Calculated properties

Crystal & Symmetry & Case & Method & Remark & Result \\
\hline
InGa$_3$Al$_2$As$_6$ & C2 & shear strain of +5.4% between the [001] and [010] directions & DFT (PBE) & - & hole mass (harmonic mean over directions) 0.087 m_e; energy relative to the unstrained cell 10.53 meV/atom; shear stress 2.529 GPa \\
AuAgGa4 & Pmn21 & - & PET-OMAD-S (machine-learned potential) & doubtful: it relaxed to a cell whose proportions differ from the given one's by over 8% & volume 17.4 Å³/atom \\
Mg2SnGeN4 & Pc & -2% uniaxial strain along [001] & DFT (PBEsol) & - & longest distance from Mg to its first shell of neighbours 2.105 Å; mean transverse strain 0.582 % \\
ideal β-cristobalite GeO2 & Fd-3m & - & DFT-LDA & - & electron effective mass 0.32 m_e \\
Ba₂MoO₈RuSr₂ & Amm2 & biaxial ε∥ = +1%, (001) plane & DFT (r2SCAN) & - & calculated band gap 0.35 eV \\
TlInSSe & R3m & - & DFT (PBE) & - & electron effective mass 0.23 m_e \\
LuTaN$_2$F$_2$ & P$\bar{4}$m2 & - & rSCAN & doubtful & hole mass (harmonic mean over directions) 5.545 m_e \\
CoNiGeSi & P21 & - & DFT (PBEsol) & - & lattice constant a 4.513 Å; lattice constant b 4.498 Å; lattice constant c 4.525 Å; density 7.894 g/cm³; mean distance to the nearest neighbour 2.347 Å; β of the conventional cell 90.44 ° \\
Cd2MgZnS2Se2 & Fmm2 & -1.6% uniaxial strain along [010] & DFT (PBE) & - & energy relative to the unstrained cell 1.187 meV/atom; uniaxial stress, positive in tension -0.857 GPa \\
La$_2$MgPb & P6$_3$/mmc & - & MACE-MPA-0 (machine-learned potential) & - & elastic constant C44 13.90 GPa; Poisson's ratio (Hill average) 0.355; longitudinal speed of sound in a polycrystal 2.846 km/s; transverse speed of sound in a polycrystal 1.350 km/s; elastic Debye temperature 142.8 K \\
InAl$_3$O$_6$ & R3 & - & optB88-vdW & doubtful: it includes the strain energy of another functional's geometry & formation energy -2.88 eV/atom \\
NiCu & P$\bar{3}$m1 & - & SevenNet-l3i5 (machine-learned potential) & - & formation energy 0.01 eV/atom \\
FeCo$_4$ & I4/mmm & uniaxial strain ∥ [100]: +1% & MEAM (force field) & - & energy relative to the unstrained cell 0.926 meV/atom; uniaxial stress, positive in tension 2.510 GPa \\
GaB$_4$N$_3$As$_2$ & Cm & - & DFT-LDA & doubtful & electron effective mass 0.53 m_e \\
Nb$_4$VN$_5$ & I4/mmm & - & r²SCAN+D3(BJ)-ATM & - & magnetic moment 0.17 μB/atom \\
Al$_3$As$_2$Sb & Cm & - & SevenNet-l3i5 (machine-learned potential) & - & formation energy -0.36 eV/atom \\